DFT results

Q: What does PBE give for TiZr2SiO8 (space group Cmm2)?
A: The D_calc is 4.800 g/cc, the mean distance to the closest neighbouring atom is 1.911 Å, the cell parameter a is 6.562 Å, the unit cell dimension b is 6.627 Å, the lattice constant c is 6.148 Å and the mean bond length between the Ti site and its 6 nearest neighbours is 1.989 Å.

Q: What does PBEsol give for AgAuSn (space group I4mm)?
A: The D_calc is 12.17 g/cc, the mean distance to the closest neighbouring atom is 2.825 Å, the cell parameter a is 3.674 Å, the lattice constant c is 8.563 Å and the mean bond length between the Au site and its 12 nearest neighbours is 3.060 Å.

Task: estimate the r2SCAN result for MgH2 (space group Fm-3m).
Answer: D_calc 1.670 g/cc, mean distance to the closest neighbouring atom 2.041 Å, cell parameter a 4.713 Å and d_min(Mg–any atom) 2.041 Å
Measurements on MgH2 (P42/mnm) find a density of 1.45 g/cm³.

Q: What does PBEsol give for ordered Mg0.75Zn0.25Se (space group Pm-3m)?
A: The D_calc is 4.767 g/cc, the mean distance to the closest neighbouring atom is 2.704 Å, the cell parameter a is 5.408 Å and the mean bond length between the Se site and its 6 nearest neighbours is 2.704 Å.

Task: estimate the PBEsol result for Na6SiS (space group P-6m2).
Answer: D_calc 1.647 g/cc, mean distance to the closest neighbouring atom 2.910 Å, cell parameter a 5.070 Å, lattice constant c 8.970 Å and mean bond length between the Si site and its 11 nearest neighbours 3.108 Å

Q: What does PBEsol give for AuSn2 (space group Fm-3m)?
A: The D_calc is 9.683 g/cc, the mean distance to the closest neighbouring atom is 2.892 Å, the cell parameter a is 6.679 Å and the mean bond length between the Au site and its 8 nearest neighbours is 2.892 Å.
Experiment gives AuSn2 (Pbca) a density of 10.168 g/cm³ (296.9 K, specific gravity of alloy at this composition).

Task: estimate the PBE result for Rh (space group Fm-3m).
Answer: D_calc 12.15 g/cc, mean distance to the closest neighbouring atom 2.709 Å, cell parameter a 3.832 Å and mean bond length between the Rh site and its 12 nearest neighbours 2.709 Å
Measurements on Rh (Fm-3m) find a density of 12.41 g/cm³ (ccp, 293 K) and a = 3.8 Å (cubic close packed, electrolytically deposited).

Q: What does r2SCAN give for Sc3InN4 (space group I4/mmm)?
A: The D_calc is 5.383 g/cc and the mean distance to the closest neighbouring atom is 2.248 Å.

Q: What does rVV10 give for SrSiP2 (space group P3m1)?
A: The D_calc is 2.709 g/cc, the mean distance to the closest neighbouring atom is 2.395 Å, the cell parameter a is 4.025 Å, the lattice constant c is 7.761 Å and the mean bond length between the Sr site and its 3 nearest neighbours is 2.805 Å.

Task: estimate the PBEsol result for WMoIrPt (space group Pmm2).
Answer: D_calc 18.73 g/cc, mean distance to the closest neighbouring atom 2.723 Å, cell parameter a 2.739 Å, unit cell dimension b 4.436 Å, lattice constant c 4.867 Å and mean bond length between the Pt site and its 12 nearest neighbours 2.756 Å

Q: What does PBEsol give for Pd2CuSb (space group P-6m2)?
A: The D_calc is 9.309 g/cc, the mean distance to the closest neighbouring atom is 2.616 Å, the cell parameter a is 3.895 Å, the lattice constant c is 5.407 Å and the mean bond length between the Sb site and its 6 nearest neighbours is 2.640 Å.

Task: estimate the PBE result for B2 CoFe (-1% uniaxial strain parallel to [110]).
Answer: D_calc 8.341 g/cc, mean distance to the closest neighbouring atom 2.450 Å, minimum first-shell coordination distance d_min of Fe 2.450 Å, maximum first-shell Fe–neighbour separation r_max 2.465 Å and average Poisson strain 0.298 %
Experiment gives unstrained CoFe (wairauite, Pm-3m) a density of 8.23 g/cm³ (calculated from X-ray cell).

Task: estimate the PBE result for PtPdGeSi (space group P21/m).
Answer: D_calc 10.42 g/cc, mean distance to the closest neighbouring atom 2.470 Å, cell parameter a 5.705 Å, unit cell dimension b 3.632 Å, lattice constant c 6.188 Å and lattice parameter β (conventional cell) 90.05 °

Q: What does PBEsol give for BaMnGe2 (space group I4/mmm)?
A: The D_calc is 6.083 g/cc, the mean distance to the closest neighbouring atom is 2.714 Å, the cell parameter a is 3.830 Å, the lattice constant c is 25.13 Å and the mean bond length between the Ge site and its 4 nearest neighbours is 2.576 Å.

Task: estimate the r2SCAN result for Ti4Ta2CN (space group P-3m1).
Answer: D_calc 8.537 g/cc, mean distance to the closest neighbouring atom 2.318 Å, cell parameter a 2.982 Å, lattice constant c 14.64 Å and mean bond length between the Ta site and its 12 nearest neighbours 2.993 Å

Q: What does r2SCAN give for Ca4As2Se (space group P-6m2)?
A: The D_calc is 2.494 g/cc, the mean distance to the closest neighbouring atom is 2.804 Å, the cell parameter a is 5.018 Å, the lattice constant c is 11.88 Å and the average distance from the Ca site to its first coordination shell is 2.874 Å.